DFT (r2SCAN) run on YRhAs (space group P-62m) finished: compression modulus = 134 GPa
DFT (r2SCAN) run on LaAgW2O8 (silver lanthanum tungstate) (space group P-1) finished: compression modulus = 80 GPa
DFT (r2SCAN) run on K2AlF5·H2O (space group Cmcm) finished: compression modulus = 27 GPa
DFT (r2SCAN) run on Al8 Co2 Fe1 (space group Immm) finished: compression modulus = 130 GPa
DFT (r2SCAN) run on Y2NiSi3 (space group Fmmm) finished: compression modulus = 112 GPa
DFT (r2SCAN) run on ZrP2S6 (space group P42/m) finished: compression modulus = 25 GPa
r²SCAN+rVV10 run on ordered Sr0.5Ca0.5Te (space group R-3m) finished: compression modulus = 39 GPa
DFT (r2SCAN) run on Co5 Ga1 Y5 (space group Cmcm) finished: compression modulus = 78 GPa
r²SCAN+rVV10 run on Ga2TeSe4 (space group I4/m) finished: compression modulus = 27 GPa
DFT (r2SCAN) run on tetragonal GeP (space group I4mm) finished: compression modulus = 85 GPa
r²SCAN+rVV10 run on AuC3NH5Cl (space group P21/m) finished: compression modulus = 13 GPa
DFT (r2SCAN) run on N1 Ti6 (space group P-31m) finished: compression modulus = 140 GPa
r²SCAN+rVV10 run on Cs2TiI6 (cesium titanium iodide) (space group Fm-3m) finished: compression modulus = 14 GPa
DFT (r2SCAN) run on La4YAg5 (space group P4/mmm) finished: compression modulus = 58 GPa
DFT (r2SCAN) run on F7 In1 Sr2 (space group P21/c) finished: compression modulus = 74 GPa
DFT (r2SCAN) run on Au1 Pd1 Pt4 (space group P4/mmm) finished: compression modulus = 230 GPa
r²SCAN+U run on Ni2V3W(PO4)6 (space group P1) finished: compression modulus = 146 GPa
DFT (r2SCAN) run on Ti6Si2P (space group P-62m) finished: compression modulus = 155 GPa
DFT (r2SCAN) run on Nb1 W5 (space group Cmmm) finished: compression modulus = 294 GPa
DFT (r2SCAN) run on B2 Ru3 Tm1 (space group P6/mmm) finished: compression modulus = 242 GPa
DFT (r2SCAN) run on Ba1 F8 Mg2 Sr1 (space group I-4) finished: compression modulus = 60 GPa
r²SCAN+rVV10 run on La2 P1 Si1 (space group Cmcm) finished: compression modulus = 73 GPa
DFT (r2SCAN) run on hexagonal perovskite rubidium magnesium hydride (space group P63/mmc) finished: compression modulus = 32 GPa
DFT (r2SCAN) run on Rh1 Zn4 (space group I4/m) finished: compression modulus = 133 GPa
DFT (r2SCAN) run on Al1 Mg4 Pt5 (space group P4/mmm) finished: compression modulus = 146 GPa
DFT (r2SCAN) run on Rh1 Sn2 Zr6 (space group P-62m) finished: compression modulus = 117 GPa
DFT (r2SCAN) run on Zn1 Zr8 (space group I4/mmm) finished: compression modulus = 91 GPa
DFT (r2SCAN) run on Zr3P (space group P42/n) finished: compression modulus = 129 GPa
DFT (r2SCAN) run on Mg3 Sc4 Zr1 (space group P4/mmm) finished: compression modulus = 55 GPa
r²SCAN+rVV10 run on Ba3 La3 Mg1 Te8 (space group R-3m) finished: compression modulus = 39 GPa
r²SCAN+rVV10 run on Ca5 Sb2 Te2 (space group Cmce) finished: compression modulus = 40 GPa
r²SCAN+rVV10 run on KUTaS6 (space group P312) finished: compression modulus = 25 GPa